When the (11-20) surface of Pt2PdSi4 (R-3m) (9.6 Å film) is calculated with r²SCAN, the WF is 4.83 eV. When IrIn2 (110) (Fm-3m, #225) (11.2 Å film) is calculated with optB88-vdW (remark: doubtful: it includes the strain energy of another functional's geometry), the specific surface energy is 1.07 J/m^2.